Calculated properties

[WC] Mg2NbRh4In in #123 (remark: doubtful: it includes the strain energy of another functional's geometry): formation energy = -0.55 eV per atom